rVV10 run on monoclinic CdO₆Sn₅ (Cm) finished: electron band mass = 0.46 m0
PBEsol+D3(BJ) run on trigonal Au₃NaSe₂ (P-3m1) finished: electron band mass = 0.22 m0